| crystal | symmetry | case | method | remark | (S²σ/τ)_max at T = 300 K [×10¹⁰ W/(m K² s)] | (S²σ/τ)_max at T = 600 K [×10¹⁰ W/(m K² s)] | (S²σ/τ)_max at T = 900 K [×10¹⁰ W/(m K² s)] |
|---|---|---|---|---|---|---|---|
| BaCu2SnSeS3 | P1 | p-type conduction | HSE06 + SOC | - | 10 | 27 | 40 |
| luzonite Cu3AsS4 | - | conduction-band electrons | HSE06 + SOC | - | 5.3 | 15 | 27 |
| CuScHfSe4 | Imma | p-type conduction | HSE06 + SOC | - | 4.7 | 14 | 30 |
| Ba3Ga2O6 | I4/mmm | p-type conduction | r²SCAN + SOC | - | 8.5 | 22 | 39 |
| HgGeSe | Pmn21 | holes | HSE06 + SOC | - | 14 | 36 | 64 |
| La2GeWO8 | I-4 | p-type conduction | r²SCAN + SOC | The holes are so heavy that they may hop rather than move in bands, which the calculation assumes | 17 | 18 | 17 |
| Bi2SeS2 | R-3m | p-type conduction | HSE06 + SOC | - | 28 | 61 | 94 |
| MgZnSnSe4 | I-4 | electrons | HSE06 + SOC | - | 3.8 | 12 | 23 |